{"formula": "SnCuPd4", "sg": "C2/m", "case": "(010)-oriented surface, 12.9 Å slab", "xc": "r²SCAN", "γ_surf [J/m^2]": 1.52}
{"formula": "Ag5Al3", "sg": "R3m", "case": "(11-20) surface, 7.3 Å film", "xc": "EAM (force field)", "γ_surf [J/m^2]": 1.10}
{"formula": "Cu2AgPSe4", "sg": "I-42m", "case": "(100)-oriented surface, 11.4 Å slab", "xc": "SevenNet-l3i5 (machine-learned potential)", "γ_surf [J/m^2]": 0.29}
{"formula": "half-Heusler IrZrAs", "case": "(110)-oriented surface, 12.9 Å slab", "xc": "r²SCAN+SOC", "remark": "doubtful: it includes the strain energy of another functional's geometry", "γ_surf [J/m^2]": 1.82}
{"formula": "Al2Cu2Ag", "sg": "P4/mbm", "case": "(101)-oriented surface, 10.3 Å slab", "xc": "GGA-PBEsol", "γ_surf [J/m^2]": 1.30}
{"formula": "Bi2SnBa2", "sg": "Immm", "case": "(001)-oriented surface, 10.2 Å slab", "xc": "HSE", "remark": "doubtful: it includes the strain energy of another functional's geometry", "γ_surf [J/m^2]": 0.66}
{"formula": "CoIrTa", "sg": "P63/mmc", "case": "(10-10)-oriented surface, 11.0 Å slab", "xc": "vdW-DF-cx", "remark": "doubtful: it includes the strain energy of another functional's geometry", "γ_surf [J/m^2]": 3.02}
{"formula": "Al2BAs3", "sg": "Imm2", "case": "(010) surface, 17.1 Å film", "xc": "PET-OMat-S+D3(BJ) (machine-learned potential)", "γ_surf [J/m^2]": 1.18}